Q: What does DFT-r2SCAN give for Co2CuGe2 [Pmma]?
A: The bulk elastic modulus is 175 GPa.